Within HSE06, the Si_i defect in diamond cubic silicon (No. 227) (charge +1, spin 1/2, about C3v symmetry, nucleus: Si with 4 Si at 2.35 to 2.38 Å, 3.06 Å from the atom with the most spin, mean of 3 alike) (remark: this charge is never the stable one) is found to have a net unpaired spin inside the atomic Voronoi polyhedron of 0.021 electrons, a l = 0 projected spin population in the atom's PAW sphere of 0.002 electrons, a net p-electron spin within the atom's projector augmented-wave sphere of 0.003 electrons and a d-projected spin magnetization within the atom's PAW sphere of 0.002 electrons.